First-principles data

Crystal & Space group & Case & Theory & Remark & Result & expt. \\
\hline
CrTiHfN3 & P3m1 & +2.4% uniaxial strain along [0001] & DFT (PBEsol) & - & lattice constant a 3.046 Å; lattice constant c 7.321 Å; density 9.043 g/cm³; mean distance to the nearest neighbour 2.116 Å; shortest distance from Cr to its first shell of neighbours 2.055 Å; longest distance from Cr to its first shell of neighbours 2.109 Å & - \\
LiAg3Rh2O6 & C2/m & +4.5% uniaxial strain along [001] & DFT (PBE) & - & lattice constant a 5.293 Å; lattice constant b 9.052 Å; lattice constant c 6.834 Å; density 6.826 g/cm³; mean distance to the nearest neighbour 2.054 Å; shortest distance from Rh to its first shell of neighbours 2.002 Å & - \\
NbTaO$_5$ & P2$_1$/m & +3.6% (001) biaxial strain & DFT (PBEsol) & - & lattice constant a 3.982 Å; lattice constant b 7.989 Å; lattice constant c 6.676 Å; density 5.796 g/cm³; mean distance to the nearest neighbour 1.959 Å; shortest distance from Ta to its first shell of neighbours 1.923 Å & - \\
PtMnMg$_4$ & C222 & - & DFT (PBE) & - & lattice constant a 5.369 Å; lattice constant b 9.327 Å; lattice constant c 13.99 Å & - \\
tetrairon nitride & P$\bar{4}$3m & - & DFT (PBE) & - & lattice constant a 3.851 Å; density 6.900 g/cm³; mean distance to the nearest neighbour 1.793 Å & a = 3.795 Å (cubic); Fe4N (E2_1 cubic, Pm-3m): density = 7212 kg/m³ \\
NiPtGeSi & Pmn2$_1$ & - & DFT (PBEsol) & - & lattice constant a 3.494 Å; lattice constant b 5.515 Å; lattice constant c 5.849 Å; density 10.45 g/cm³; mean distance to the nearest neighbour 2.399 Å & - \\
Cu3AsSe4 & I-42m & +2% biaxial strain in the (001) plane & r2SCAN meta-GGA & - & lattice constant a 5.677 Å; lattice constant c 10.77 Å; density 5.562 g/cm³; mean distance to the nearest neighbour 2.404 Å; shortest distance from Cu to its first shell of neighbours 2.391 Å; longest distance from Cu to its first shell of neighbours 2.424 Å & unstrained Cu3AsSe4 (I-42m): a = 5.57, c = 10.957 Å (298 K), density = 5.61 g/cm³ \\
Mo$_5$B$_2$Si T2 phase & - & - & DFT (PBEsol) & - & lattice constant a 6.001 Å; lattice constant c 11.03 Å; density 8.854 g/cm³; mean distance to the nearest neighbour 2.291 Å & a = 5.998, c = 11.027 Å (tetragonal), density = 8.8 g/cm³ (T2, tetragonal D8) \\
cubic double perovskite barium iron molybdate & - & under 6 GPa pressure & DFT (PBE) & - & lattice constant a 8.024 Å; density 6.717 g/cm³; mean distance to the nearest neighbour 2.136 Å; shortest distance from O to its first shell of neighbours 1.946 Å; longest distance from O to its first shell of neighbours 2.066 Å; change in volume -3.895 % & Ba2FeMoO6 (Fm-3m) at ambient pressure: a = 8.075 Å (298 K) \\
GaAl7 & Cmmm & -3% uniaxial strain along [010] & DFT (PBEsol) & doubtful: the k-mesh, or the interpolation on it, may be too coarse & lattice constant a 8.195 Å; lattice constant c 2.860 Å; mean distance to the nearest neighbour 2.748 Å; shortest distance from Al to its first shell of neighbours 2.743 Å; longest distance from Al to its first shell of neighbours 2.876 Å; mean transverse strain 0.841 % & - \\
AlGaPSb & R3m & -1.5% (10$\bar{1}$0) biaxial strain & DFT (PBEsol) & - & lattice constant a 4.103 Å; lattice constant c 19.83 Å; density 4.354 g/cm³; mean distance to the nearest neighbour 2.418 Å; shortest distance from P to its first shell of neighbours 2.343 Å; longest distance from P to its first shell of neighbours 2.454 Å & - \\
alpha-rubidium tetrafluoroaluminate & P4/mbm & - & DFT (PBE) & - & lattice constant a 5.215 Å; lattice constant c 6.415 Å; density 3.587 g/cm³; mean distance to the nearest neighbour 2.008 Å & a = 5.125, c = 6.283 Å (TlAlF4-related) \\
Ni$_4$FeMn$_3$ & Cmmm & - & DFT (PBE) & - & lattice constant a 5.515 Å; lattice constant b 12.89 Å; lattice constant c 2.744 Å; density 7.753 g/cm³; mean distance to the nearest neighbour 2.516 Å & - \\
titanium orthosilicate & P2 & uniaxially strained by -1.5% along [001] & DFT (PBEsol) & - & lattice constant a 5.808 Å; lattice constant b 5.350 Å; lattice constant c 9.093 Å; density 2.468 g/cm³; mean distance to the nearest neighbour 1.674 Å; shortest distance from O to its first shell of neighbours 1.625 Å & - \\
Zn$_6$Cd$_2$S$_7$Se & P3m1 & -0.8% (0001) biaxial strain & DFT (PBEsol) & - & lattice constant a 3.848 Å; lattice constant c 25.77 Å; density 4.626 g/cm³; mean distance to the nearest neighbour 2.348 Å; shortest distance from S to its first shell of neighbours 2.305 Å; longest distance from S to its first shell of neighbours 2.489 Å & - \\
NbTiN$_2$ & C2/m & - & DFT-LDA & - & lattice constant a 15.65 Å; lattice constant b 3.011 Å; lattice constant c 5.248 Å; density 7.203 g/cm³; mean distance to the nearest neighbour 2.115 Å; β of the conventional cell 109.3 ° & - \\